Ba2SrCu3O6 in C2/m; HSE06; ΔH_f -1.71 eV per atom